Computed values

| formula | space group | system | expt. | functional | remark | result |
|---|---|---|---|---|---|---|
| Mg2PdZn | P4/mmm | +1% uniaxial strain along [001], other dimensions held | - | LDA | - | near-Fermi-level density of states (DOS, window half-width ≈ 0.2 eV) 0.306 states/eV per atom |
| cubic KF (potassium fluoride) | Fm-3m | P = 5 GPa | KF (Fm-3m) at ambient pressure: a = 5.35 Å (single crystal); KF (halite type, Fm-3m) at ambient pressure: density 2.524 g/cm³ (X-ray density) | r2SCAN | - | unit cell dimension a 5.132 Å; density 2.855 g/cm^3; ⟨dNN⟩ 2.566 Å; shortest F–X distance (X in the first shell) 2.566 Å; maximum distance from F to its first-shell neighbors 2.566 Å; relative volume variation -10.09 % |
| HfSnO4 | Cmmm | +1.2% uniaxial strain along [100] | - | PBEsol | - | unit cell dimension a 6.855 Å; unit-cell parameter b 6.831 Å; unit cell dimension c 3.180 Å; density 8.055 g/cm^3; ⟨dNN⟩ 2.074 Å; shortest O–X distance (X in the first shell) 2.073 Å |
| Mn2SbPSe6 | - | sheet | - | revPBE | doubtful | E_vac − EF 4.8 eV |